Computed values

* dissociative attachment process e + HfF$_{4}$(PH$_{3}$) → F⁻ + HfF$_{3}$(PH$_{3}$) in the gas phase: r²SCAN-D4//ωB97X-D3(BJ) (remark: not checked against measurements) 0 K thermochemical limit for the reaction 3.62 eV
* intermediate of the gas-phase reaction Al(CH3)3 + Si(OH)3(Si(OH)3) → Al(Si(OH)3)(CH3)2 + Si(OH)3(CH3), singlet, whose only reacting bonds are the old Si-Si and the new Si-C; second reactant: a molecular model of an oxygen vacancy, which is an Si-Si bond; surface modeled: silica: PBE0-D3(BJ)//ωB97X-D3(BJ) (remark: not checked against measurements) 298 K enthalpy referenced to the isolated reactants -87.1 kJ/mol